Crystal  Symmetry  Case  Functional  ΔE_sub [eV]
CaAgAl6  P4/mmm  Ga substituting for Al (4-fold site), 1 in 24  HSE06  0.02
tetragonal cesium superoxide  -  point defect K_{Cs}, 1 in 8  r2SCAN  0.16